DFT results

Calculations on MgSiSe3 (space group I-42d, #122) with r2SCAN+rVV10 yield a calculated density of 3.71 g/cm³ and a cohesive energy (E_coh) of 3.80 eV/atom.